{"formula": "reaction Ni(tmeda)Cl2* + SiI3* → Ni(tmeda)Cl* + SiClI3* on Si-terminated NiSi2(111)", "case": "tmeda: tetramethylethylenediamine", "xc": "optB88-vdW//rev-vdW-DF2", "remark": "this method puts whole depositions too far uphill", "reaction energy relative to isolated adsorbed species, without coadsorbate interactions [eV]": -0.44}
{"formula": "bare Si(001)-2×1", "case": "reaction NH3(g) → NH2* + H* (dissociative adsorption) at facing atoms of two dimer rows (bare Si and bare Si), 2.36 nm² supercell", "xc": "HSE06-D3(BJ)//r2SCAN+rVV10", "remark": "not checked against measurements", "energy change on reactant adsorption (adsorbed minus separated) [eV]": -1.66}